First-principles data

Formula; Symmetry; System; Functional; Remark; Electron effective mass m* [m_0]
Be2Mg4TeSe2S3; Cm; -; HSE; -; 0.27
ZnIn2SiN4; Fmm2; -; GGA-PBEsol; -; 0.15
GaPbIO6; P312; -; r²SCAN; -; 0.51
K3Na3Cd3Sn2PbS12; C2; -; r²SCAN; -; 0.56
CsRbH2Br3Cl; C2; -; SCAN+rVV10; -; 0.38
zirconium diselenide; R-3m; two-dimensional structure, 2 layers; r²SCAN+D3(BJ)-ATM; doubtful; 0.40
Cs3KNa2P3H3; R3; -; mTASK; -; 0.65
K2LiScCl6; I4/m; -; r²SCAN+rVV10; doubtful; 3.12
Cs2GeBr5I; I4mm; -; r²SCAN; -; 0.39
Tl2TiCl2Br4; C2/m; -; vdW-DF2; -; 1.81
Hf2ZrS4Se2; C2; -; r²SCAN; doubtful; 0.59
Zn2HfSiO6; R3; -; GGA-PBEsol; -; 0.36
K2NaGaH6; Fm-3m; -; SG4; -; 0.35
CdZn4Se3Te2; Imm2; -; vdW-DF-C09; -; 0.08
BaPb4TeS4; Imm2; -; MS1; -; 0.38
ZnCdSe4; P21/c; -; GGA-PBEsol; -; 0.27
InGaAl4P6; P1; -; sX-LDA; doubtful; 0.32
hexagonal lanthanum oxide; P-3m1; -; MS-PBEl; doubtful; 1.38
ZrTiS4; P2/m; two-dimensional structure, 2 layers; HSE06+D3; -; 0.45
K2SrCd2O4; C2/m; -; GGA-PBEsol; -; 0.43
BeTlBr3; C2/m; -; GGA-PBEsol; -; 0.49
SrPtH4; Immm; -; r²SCAN; -; 0.30
Rb2Co2NiS4; Fmmm; -; r²SCAN; doubtful; 1.06
CsRbLiSb; P21/m; -; r²SCAN; -; 0.21
Pd3NiS4; P42/m; -; r²SCAN; doubtful: the gap is so narrow that the bands may be inverted; 0.57
Li4SrAs2; R-3m; -; HSE; -; 0.38
CaPb4S5; Immm; -; SG4; -; 0.24
Cs2Br2Cl3F; P3m1; -; GGA-PBEsol; -; 1.12
PdSiS3; C2/m; -; DFT-LDA; -; 0.49
BeZnTe2; Pna21; -; HSE; doubtful; 0.30
ZrSe2Cl2; C2/m; -; rev-vdW-DF2; -; 0.40
FrNa2SbS4; I-42m; -; r²SCAN+rVV10; doubtful; 0.96